PBEsol gives a neutral platinum vacancy (VPt) (next to 8 Al and 2 Ir) in Al₈CuPt₂Ir (space group C222, no. 21) (36 atoms per supercell) a density of states within about 0.4 eV of the Fermi level of 0.407 states/eV per atom.

r2SCAN+SOC predicts that a neutral Zn vacancy (site 2 of 3) in Ba2Pt3PdZn4 (space group P-4m2) (30-atom cell) has a density of states within about 0.4 eV of the Fermi level of 0.303 states/eV per atom.